DFT results

| formula | space group | system | method | remark | result |
|---|---|---|---|---|---|
| Ni | Fm-3m, no. 225 | under uniaxial tension along [110], all other stress components relaxed | PBEsol | - | d(Ni–Ni) (most elongated Ni–Ni bond, tensile strain ε = 8.5%) 2.658 angstrom; d(Ni–Ni) (most elongated Ni–Ni bond, tensile strain ε = 10%) 2.695 angstrom; d(Ni–Ni) (most elongated Ni–Ni bond, tensile strain ε = 12.5%) 2.757 angstrom |
| NiSi | Pnma, no. 62 | MnP-type phase, cell edges b < a < c, stretched along [011] with zero transverse and shear stresses | r2SCAN | - | d(Ni–Ni) (most elongated Ni–Ni bond, tensile strain ε = 0%) 2.686 angstrom; d(Ni–Ni) (most elongated Ni–Ni bond, tensile strain ε = 1%) 2.722 angstrom; d(Ni–Ni) (most elongated Ni–Ni bond, tensile strain ε = 2.5%) 2.777 angstrom; d(Ni–Ni) (most elongated Ni–Ni bond, tensile strain ε = 5%) 2.890 angstrom; d(Ni–Ni) (most elongated Ni–Ni bond, tensile strain ε = 6.2%) 2.956 angstrom; d(Ni–Ni) (most elongated Ni–Ni bond, tensile strain ε = 7.5%) 3.035 angstrom |
| NiAl | Pm-3m, no. 221 | relaxed [100] tensile loading at a fixed hydrostatic pressure of 4 GPa, with the pressurized crystal as the stress and strain reference | r2SCAN | past the first instability in r2SCAN | d(Ni–Ni) (most elongated Ni–Ni bond, tensile strain ε = 70%) 4.828 angstrom |